| Compound | System | Method | d(Al_ads–Co_surf), shortest [angstrom] | Shortest Al-Al bond length at the adsorbate/surface interface [angstrom] | d(C_ads–Co_surf), shortest [angstrom] | d(O_ads–Al_surf), shortest [angstrom] | d(O_ads–Co_surf), shortest [angstrom] | d(Cl_ads–Co_surf), shortest [angstrom] |
|---|---|---|---|---|---|---|---|---|
| Al(acac)Cl2(ads) on CoAl(110) terminated by a mixed Al/Co layer | acac: acetylacetonate | rev-vdW-DF2 | 2.31 | 2.79 | 1.99 | 1.99 | 2.01 | 2.37 |